Calculated properties

## ordered Sn0.4375Si0.5625 [Cm, monoclinic], As substituting for Si (AsSi) (site 3 of 9), 1/27 substitution
TM results
remark: doubtful: it includes the strain energy of another functional's geometry
substitutional energy: 0.09 eV